First-principles data

* C on O's site with added H near the interface of amorphous SiO2 on amorphous InGaZnO4, 6.7 Å into the amorphous InGaZnO4 from interface 2: HISS (remark: one site in one model; includes a wider rearrangement of the stack; an unsure charge correction; not checked against measurements) binding energy of H relative to a free H atom (positive if bound), charge state +4 before and after binding 1.93 eV, energy released on binding a free H atom, with the Fermi level at the conduction-band minimum of amorphous InGaZnO$_{4}$ 2.99 eV
* arsenic vacancy with H added, close to the interface between Al$_{2}$O$_{3}$ and Ga-terminated GaAs(001), 1.7 Å below interface 1 on the GaAs side, top Al$_{2}$O$_{3}$/cation-terminated GaAs(001) interface: HISS (remark: one site in one model; includes a wider rearrangement of the stack; not checked against measurements) binding energy of H relative to a free H atom (positive if bound), charge state -1 before and after binding 1.87 eV
* an O vacancy with added H near the interface of monoclinic HfO2(001) on amorphous SiO2, 2.5 Å into the monoclinic HfO2 from interface 1: HISS (remark: one site in one model; not checked against measurements) binding energy of H relative to a free H atom (positive if bound), charge state 0 before and after binding 2.42 eV
* •N≡Si2Ga dangling bond with an added H, near the interface of Si$_{3}$N$_{4}$ on polar-face Al$_{0.25}$Ga$_{0.75}$N, Al$_{0.25}$Ga$_{0.75}$N(0001) metal face/a-Si$_{3}$N$_{4}$ interface 1, 1.3 Å into the Si$_{3}$N$_{4}$: r2SCAN (remark: one site in one model; a lower structure may be missing; not checked against measurements) binding energy with respect to free atomic hydrogen for a mid-gap Fermi level in Al$_{0.25}$Ga$_{0.75}$N (positive means favourable) 3.72 eV, binding energy relative to an isolated H atom with the Fermi level at the conduction band minimum of Al$_{0.25}$Ga$_{0.75}$N (positive = bound) 2.27 eV